Simulation summary

PET-MAD-S 1.6 (machine-learned potential) predicts that Al<sub>5</sub>N<sub>2</sub>PAs<sub>2</sub> (Imm2) has a Debye temperature (elastic) of 541.0 K.
SevenNet-0 (machine-learned potential) gives In<sub>8</sub>N<sub>2</sub>AsP<sub>3</sub>Sb<sub>2</sub> (C2) a Debye temperature (elastic) of 184.9 K.
PET-OMat-S (machine-learned potential) predicts that PtTeO (P4/mmm) has a Debye temperature (elastic) of 242.7 K.
r2SCAN predicts that RuW<sub>3</sub>Ni<sub>2</sub>Cu<sub>2</sub>Al<sub>8</sub> (Fmmm) has a Debye temperature (elastic) of 390.6 K.
PBEsol predicts that AgAlS2 (P42/m) has a Debye temperature (elastic) of 150.9 K.
HSE06 predicts that CrOs3 (Pmmn) has a Debye temperature (elastic) of 477.1 K.
r2SCAN predicts that TiMo<sub>5</sub> intermetallic (Cmmm) (at the lattice parameters of HfMo<sub>5</sub>) has a Debye temperature (elastic) of 421.5 K.
HSE06 gives NbAg<sub>2</sub> intermetallic (P6/mmm) (at the lattice parameters of NbCu<sub>2</sub>) a Debye temperature (elastic) of 487.5 K.